First-principles data

## KICl2 (P63/mmc, hexagonal)
r2SCAN meta-GGA results
electron effective mass: 0.89 m_e

## CsK2CdF5 (Immm, orthorhombic)
HSEsol results
electron effective mass: 0.52 m_e